Simulation summary

When the (31-1) surface of HfZr4O (C2/c) is calculated with r2SCAN+rVV10, the surface energy is 2.24 J/m².
When the (110) surface of HgBeSe2 (I-42d) is calculated with r2SCAN+rVV10, the surface energy is 0.47 J/m².
When the (110) surface of Zr4Pt2C (Fd-3m) is calculated with DFT-r2SCAN, the surface energy is 2.20 J/m².
We ran DFT-r2SCAN on the (011) surface of Sr3Pb2MgO8 (Pm) and found that its surface energy is 0.89 J/m².
When the (103) surface of TaPt2Be (P4/mmm) is calculated with DFT-r2SCAN, the surface energy is 2.24 J/m².
When the (10-2) surface of titanium tritelluride (P21/m) is calculated with r2SCAN+rVV10, the surface energy is 0.26 J/m².
When the (112) surface of Cs5P2I2 (Cmce) is calculated with r2SCAN+rVV10 (remark: may be polar), the surface energy is 0.28 J/m².
When the (10-10) surface of CaSn3O4 (P-62c) is calculated with DFT-r2SCAN, the surface energy is 0.33 J/m².
We ran r2SCAN+rVV10 on the (0001) surface of RbYSe2 (R-3m) and found that its surface energy is 0.59 J/m².
We ran DFT-r2SCAN on the (012) surface of MoCoP (Pnma) and found that its surface energy is 2.36 J/m².
We ran DFT-PBEsol on the (120) surface of W3Cr5 (Amm2) (no spin) and found that its surface energy is 3.68 J/m².
We ran DFT-r2SCAN on the (5-3-22) surface of Li12Cd6In (R-3) and found that its surface energy is 0.64 J/m².
When the (101) surface of CaFePH (P4/nmm) is calculated with DFT-r2SCAN, the surface energy is 1.10 J/m².
We ran DFT-r2SCAN on the (100) surface of rock-salt ScS (Fm-3m) and found that its surface energy is 0.59 J/m².
We ran r2SCAN+rVV10 on the (103) surface of Gd2BiO2 (I4/mmm) and found that its surface energy is 0.99 J/m².
When the (130) surface of RbNdZnSe3 (Cmcm) is calculated with DFT-r2SCAN, the surface energy is 0.32 J/m².
When the (102) surface of AgZn2BO4 (I-42m) is calculated with r2SCAN+rVV10, the surface energy is 1.17 J/m².
When the (210) surface of magnesium ferrite (Fd-3m) is calculated with DFT-r2SCAN, the surface energy is 1.39 J/m².
We ran DFT-r2SCAN on the (103) surface of MgZnSe2 (I-42d) and found that its surface energy is 0.59 J/m².
We ran DFT-r2SCAN on the (001) surface of Zr3TiO8 (P-1) and found that its surface energy is 1.17 J/m².
We ran r2SCAN+rVV10 on the (001) surface of SrEr2Se4 (P2/m) and found that its surface energy is 0.65 J/m².
We ran DFT-r2SCAN on the (001) surface of AgMoO2(AsO4) (P212121) and found that its surface energy is 0.48 J/m².
We ran DFT-r2SCAN on the (103) surface of Tc3FeGa4 (P4/mmm) and found that its surface energy is 1.38 J/m².
When the (105) surface of CaCu2O4 (I41/amd) is calculated with r2SCAN+U+rVV10 (remark: perhaps lowered by a distortion), the surface energy is 0.95 J/m².